Crystal, Symmetry, Case, Functional, Remark, Result
TiFeIr2, P4/mmm, 193Ir Mössbauer spectrum, r²SCAN, -, QS(Ir) 2.66 mm/s; Ir-site V_zz 16.7 ×10²¹ V/m²; quadrupole asymmetry parameter for iridium 0.47
Sc₄Pd₃Pt, R3̄m, -, r²SCAN, -, Pt-site V_zz 1.53 ×10²¹ V/m²; quadrupole asymmetry parameter for platinum 0.00
TiS₃, P2₁/m, -, r2SCAN+rVV10 shifted to the HSE06 gap, -, direct-transition absorption coefficient α(589 nm) 11 per μm
melt-quenched amorphous Ti₃₃.₃₃O₆₆.₆₇, -, "Ptᵢ, avg. over sites", HSE, this method missed its lab check; a learned potential made the glass, "vertical transition level (0 → +1) relative to the valence band maximum 1.44 eV; vertical defect level below E_c, charge state 0 to +1 2.80 eV"